crystal; system; functional; remark; minimum log10 ratio of the uptake rate on Mo(110) to that on Si3N4 at 150 °C; minimum log10 ratio of the uptake rate on Mo(110) to that on Si3N4 at 250 °C; minimum log10 ratio of the uptake rate on Mo(110) to that on Si3N4 at 350 °C; upper limit of log10(R_Mo(110)/R_Si3N4) for uptake at 150 °C; upper limit of log10(R_Mo(110)/R_Si3N4) for uptake at 250 °C; upper limit of log10(R_Mo(110)/R_Si3N4) for uptake at 350 °C
bare Mo(110) versus amorphous Si3N4 with 4.3 NH2 and 4.3 NH per nm²; "initial uptake of Mo(C6H6)2 after the inhibitor acetylacetone (enol) (100 Pa; a full layer wherever it stays), precursor pressure of 10 Pa"; transition-state theory on r²SCAN+rVV10 (no better than guessing on published processes); "this method missed its lab check on sticking probabilities; first steps on ideal surfaces, not a film's selectivity; one patch of a glass that a learned potential made; the limits are for a further step that takes 1 s or no time; the slab has a lower form; this approach missed its lab check on selectivity; uptake on Mo(110) is rough; uptake on Si3N4 may be too low"; -6.8; -4.7; -3.3; -3.2; -1.9; -1.1